First-principles data

Q: What does DFT-HSE06 give for Hf6CoN4 [Cmcm, orthorhombic]?
A: The magnitude of the largest Co magnetic moment within atomic spheres is 1.44 μB.

Q: What does DFT-HSE06 give for C12H12CuN2O2S [P-1, triclinic]?
A: The magnitude of the largest Cu magnetic moment within atomic spheres is 0.72 μB.

Q: What does DFT-HSE06 give for VRb3OF5 [I4mm, tetragonal]?
A: The magnitude of the largest V magnetic moment within atomic spheres is 0.74 μB.

Q: What does DFT-HSE06 give for Fe3TiP6O24 [R3, rhombohedral]?
A: The magnitude of the largest Fe magnetic moment within atomic spheres is 4.09 μB and the magnitude of the largest O magnetic moment within atomic spheres is 0.38 μB.

Task: estimate the DFT-HSE06 result for MnFeP2O8 [P21/m, monoclinic].
Answer: magnitude of the largest Fe magnetic moment within atomic spheres 4.03 μB and magnitude of the largest Mn magnetic moment within atomic spheres 3.27 μB

Q: What does DFT-HSE06 give for CrLi5F8 [Cmmm, orthorhombic]?
A: The magnitude of the largest Cr magnetic moment within atomic spheres is 2.41 μB.

Q: What does DFT-HSE06 give for Mg3Fe3As4O16 [P21/c, monoclinic]?
A: The magnitude of the largest Fe magnetic moment within atomic spheres is 3.44 μB.

Task: estimate the DFT-HSE06 result for Mn3PtO8 [R-3m].
Answer: magnitude of the largest Mn magnetic moment within atomic spheres 2.74 μB